According to HSE06, tetragonal Mn8B3C [P422] (remark: doubtful: the cell and its end members may not have kept one structure) has an energy of mixing from Mn2B and Mn2C in the I4/mcm structure of 209.7 meV/atom.